Rh substituting for In (Rh_In) in bixbyite indium oxide (charge +1, spin 1/2, on the In site with 6 O at a mean 2.18 Å, about Ci symmetry) was studied in r2SCAN on HSE06 geometries, where its total indium spin population equals 0.02 electrons, its total oxygen spin population equals 0.30 electrons and its total rhodium spin population equals 0.69 electrons.